The reaction O-H* + Hf(MeCp)2Me(OMe) → O-Hf(MeCp)2(OMe)* + CH4 (Hf(MeCp)2Me(OMe) = methoxo(methyl)bis(methylcyclopentadienyl)hafnium) on methylated amorphous SiO2 with 2.8 Si-CH3/nm² and 1.4 OH/nm² (model of SiOCH) (1.45 nm² periodic slab model) was studied in HSE06-D3(BJ)//r²SCAN+rVV10 (remark: r2SCAN+rVV10 missed its lab check on barriers; one patch of a glass that a learned potential made; the slab may have a lower form), where its E_TS − E_IS, with the adsorbed state as initial state (IS) equals 0.92 eV and its apparent activation energy relative to the separated reactants equals -0.28 eV.

Within PBEsol on r²SCAN geometries, interstitial Cu in a-SiN:H with 20 at.% H (defect charge 0, ensemble average over cells) (remark: not checked against measurements; the glass is a bond-switching model; charge or spin leaves the guest in some cells; the guest binds to a flaw of the glass in some cells) is found to have a ΔE‡ for 10 Å migration from the lowest-energy site of 1.58 eV.

Within harmonic transition-state theory on RPBE//rev-vdW-DF2, the reaction Al(CH3CH(CH2)CH3)3* + TiCpCl3* → Al(CH3CH(CH2)CH3)3Cl* + TiCpCl2* on Al-terminated γ-TiAl(110) (remark: may include the slab's own magnetism; the program warned about an electronic state; a lower minimum lies just before the saddle; only an estimate, as no saddle converged) is found to have a lg(k_f/s⁻¹) at 200 °C, site-normalised, unit coverages of -4.4, a lg(k_f/s⁻¹) at 300 °C, site-normalised, unit coverages of -1.8 and a lg(k_f/s⁻¹) at 400 °C, site-normalised, unit coverages of 0.1.

Within one-shot HSE06 on r²SCAN+rVV10 orbitals and geometries, a slab model of the orthorhombic Pca21 HfO2 (110) surface (free-standing, 8 cation layers) ([001] polar axis, nitrogen replacing surface oxygen, 1 × (2 N for 3 O) per face per 36 Å²) (remark: not checked against measurements; the k-mesh can miss a band edge) is found to have a mean electron affinity χ of the two faces, referenced to the bulk conduction band minimum of 0.60 eV.

An ordered monolayer of the amine C4H11N (R-NH2 → RNH2*, R = butyl) on clean cobalt (0001) surface (molecules packed at 5.44 per nm², 2 to a cell) was studied in optB88-vdW on rev-vdW-DF2 geometries (remark: this kind of calculation missed its lab check; such changes were mostly too negative; noisy by about 0.05 eV), where its WF shift vs. uncoated substrate equals -3.16 eV.

thermal atomic layer deposition of ruthenium from Ru(acac)2(CO)2 and O2 on the Ru(0001) surface (doses: 10 Pa for 2 s then 100 Pa for 10 s, with 5 s purges, acac: acetylacetonate) was studied in a mean-field microkinetic model on r²SCAN+rVV10//rev-vdW-DF2 (worse than guessing on published processes) (remark: this model missed its lab check; the model has no sink for the precursor's carbon, so any that stays limits growth), where its lower limit of the ALD temperature window (scanned from 50 to 400 °C) equals 150 °C.

Interstitial H next to interstitial H in MgO in Fm-3m (charge +1, spin 1/2, about D2h symmetry, nucleus: Mg with 6 O at 2.03 to 2.14 Å, 2.03 Å from the atom with the most spin, mean of 4 alike) was studied in DD-PBE0 on HSE06 geometries (remark: this charge is never the stable one; the isotropic part lacks core polarization), where its A_iso(²⁵Mg) equals -2.06 MHz and its axial component b of the ²⁵Mg hyperfine tensor (A_∥ = A_iso + 2b) equals -0.36 MHz.

An O atom (bonded to 1 In and 2 Ga; to 1 In, 1 Ga and 1 Zn without the defect; 3.94 Å from the defect) at interstitial H (charge -1; as a hydroxyl; nearest metals Ga at 2.4 Å, Zn at 2.7 Å, In at 2.7 Å, Ga at 2.9 Å and Ga at 3.0 Å) in amorphous InGaZnO4 was studied in r2SCAN meta-GGA (remark: such values missed their lab check; a learned potential made the glass; metals trap two of the electrons, and in HSE06 such forms are almost never as stable as charge +1; includes a lasting rearrangement of the glass), where its electric quadrupole coupling constant C_Q of the O-17 nucleus equals 5.48 MHz and its EFG asymmetry parameter η equals 0.51.

Within r2SCAN meta-GGA, a 180° domain wall of (100) orientation in Hf0.75Ce0.25O2 in its polar orthorhombic Pca2_1 structure (with the tetragonal pattern kept and the polar layers shifted by half a cell, cations ordered with one Ce in each 12-atom cell) (remark: not checked against measurements; the cell's two walls may interact) is found to have a domain wall energy of 255.5 mJ/m² and a barrier to translate the whole wall by one step with each O remaining in its original cation tetrahedron of 41.2 mJ/m².

Within r2SCAN meta-GGA, an interstitial nickel atom (Ni_i) in elemental silicon-I (charge state 0) (remark: such values missed their lab check; one k-point can split like atoms by about 0.3 eV; the frozen core may make Si's shifts 10 to 20% too large) is found to have a Si 2p binding-energy shift from the defect-free crystal in the initial-state approximation (average of 5 atoms 2.3 Å from the defect center) of 0.06 eV, an initial-state Si 2p core-level shift ΔE_B with respect to the perfect crystal for the atom at 2.4 Å from the defect centre of 0.04 eV, an initial-state Si 2p core-level shift ΔE_B with respect to the perfect crystal for the atom at 3.3 Å from the defect centre of 0.05 eV, a Si 2p binding-energy shift from the defect-free crystal in the initial-state approximation (average of 3 atoms 3.4 Å from the defect center) of 0.00 eV, a Si 2p binding-energy shift from the defect-free crystal in the initial-state approximation (average of 2 atoms 3.7 Å from the defect center) of -0.03 eV and a Si 2p binding-energy shift from the defect-free crystal in the initial-state approximation (average of 2 atoms 3.8 Å from the defect center) of -0.02 eV.

Within LAK on r²SCAN geometries, InAs (F-43m) with Sn replacing 3.12% of the In atoms (5.6×10²⁰ cm⁻³) (periodic doping, neutral charge state, lattice vectors held at pristine r2SCAN+rVV10 values, SOC off) (remark: not checked against measurements) is found to have a ratio of free-electron concentration to dopant concentration of 1.

Within ωB97M(2) with measured sublimation enthalpies, the reaction Mo((CH3)3CN)2Cl2(g) + 2 Zn(C2H5)2(g) → Mo(s) + 2 Zn(C2H5)Cl(g) + 2 CH3C(CH2)CH3(g) + 2 C2H4(g) + 2 H2(g) + N2(g) (remark: the same calculation in ωB97M-V missed its lab check) is found to have a 298 K reaction enthalpy of 1.33 eV.

acetylacetone (enol) adsorbed on diamond(100)-(2×1), with one H on each dimer atom (coverage 0.99 per nm², intact) was studied in RPBE-D3//r²SCAN+rVV10 (remark: not checked against measurements), where its E_ads (negative for stable adsorption) equals -0.48 eV.

Within r2SCAN meta-GGA, the carbon-hafnium pair (C_Al–Hf_Al) in α-aluminium oxide (charge +2, C3 symmetry, local vibrational mode: the highest of 2, 2-fold degenerate) is found to have a proportion of the vibrational mode's kinetic energy localised on the carbon of the defect of 0.75, a proportion of the vibrational mode's kinetic energy carried by an O neighbour 1.30 Å away from the C of the defect (greatest share of 3 such neighbours) of 0.08, a fractional contribution to the mode's kinetic energy from the 2nd largest contributor of 3 oxygen atoms 1.30 Å from the defect's carbon of 0.07 and a KE(O)/KE(mode) for O at 1.30 Å from defect C (3rd highest ratio of 3 such atoms) of 0.07.

Within optB88-vdW//rev-vdW-DF2, CH2N(ads) on Al3Sc(111) with Al/Sc termination (remark: the same calculation in rev-vdW-DF2 missed its lab check) is found to have a formation energy E_f with respect to gaseous CH4, NH3 and H2 of 0.66 eV.

Within r2SCAN meta-GGA, aluminium arsenide(110) surface in F-43m, No. 216 (As site 2.23 Å under the highest surface atom, optimized 1×1 slab, 18.1 Å thick, cut between layers with spacing d = 2.01 Å, Al + As termination at both top and bottom) is found to have an out-of-plane displacement Δz from the bulk site (positive outward) of -0.01 angstrom, a displacement parallel to the surface from the ideal bulk site of 0.01 angstrom, a Bader charge of -2.02 e and a shortest As-Al interatomic distance of 2.417 angstrom.